DFT results

| Compound | Space group | Case | Functional | CBM depth below vacuum [eV] |
|---|---|---|---|---|
| BaCuSF | P4/nmm | (100) surface, 12.1 Å film | DFT (r2SCAN) | 1.48 |
| SrMgZn2F8 | Cmmm | (010) surface, 3.5 Å film | HSEsol | 2.57 |